Simulation summary

## V2TeI2 in P-3m1
r²SCAN+rVV10 results
highest magnetic moment on any atom: 2.65 μB
magnetic polarization J: 0.00 T
energy of the lowest non-ferromagnetic order relative to the ferromagnetic state: -43 meV per magnetic atom

## Ag7Ni2Cl11 in C2/m
r²SCAN+U results
remark: the magnetic order is undecided
highest magnetic moment on any atom: 1.67 μB
magnetic polarization J: 0.11 T
energy of the lowest non-ferromagnetic order relative to the ferromagnetic state: 0.0 meV per magnetic atom

## KMn4AsTe3 in Amm2
r²SCAN+rVV10 results
highest magnetic moment on any atom: 4.03 μB
magnetic polarization J: 0.00 T
energy of the lowest non-ferromagnetic order relative to the ferromagnetic state: -391 meV per magnetic atom

## BiMgNi2Y4 in I4/mcm, no. 140
r²SCAN results
highest magnetic moment on any atom: 0.06 μB
magnetic polarization J: 0.07 T
abs(P(E_F)): 6 %
energy of the lowest non-ferromagnetic order relative to the ferromagnetic state: 7 meV per magnetic atom